Crystal & Space group & Method & Result \\
\hline
Co5Pd & C2/m & DFT (r2SCAN) & electric field gradient (EFG) V$_{zz}$ at palladium nuclei 1.59 ×10²¹ V/m²; asymmetry parameter η of the Pd EFG tensor 0.30; absolute value of the nuclear quadrupole coupling constant of palladium 25.3 MHz; maximum palladium nuclear quadrupole resonance (NQR) frequency 7.46 MHz \\
LaInBi3 & P21/m & r2SCAN+rVV10 & electric field gradient (EFG) V$_{zz}$ at lanthanum nuclei 3.33 ×10²¹ V/m²; asymmetry parameter η of the La EFG tensor 0.76; absolute value of the nuclear quadrupole coupling constant of lanthanum 16.6 MHz; maximum lanthanum nuclear quadrupole resonance (NQR) frequency 3.34 MHz; electric field gradient (EFG) V$_{zz}$ at indium nuclei 7.22 ×10²¹ V/m²; asymmetry parameter η of the In EFG tensor 0.69 \\
Ag1 Au1 Ba1 Te2 & Cmme & r2SCAN+rVV10 & electric field gradient (EFG) V$_{zz}$ at tellurium nuclei 22.5 ×10²¹ V/m²; asymmetry parameter η of the Te EFG tensor 0.86 \\
Cs1 La1 Se4 V1 & P2$_{1}$/m & r2SCAN+rVV10 & electric field gradient (EFG) V$_{zz}$ at cesium nuclei 4.32 ×10²¹ V/m²; asymmetry parameter η of the Cs EFG tensor 0.76; absolute value of the nuclear quadrupole coupling constant of cesium 0.358 MHz; maximum cesium nuclear quadrupole resonance (NQR) frequency 0.072 MHz; electric field gradient (EFG) V$_{zz}$ at lanthanum nuclei 8.91 ×10²¹ V/m²; asymmetry parameter η of the La EFG tensor 0.81 \\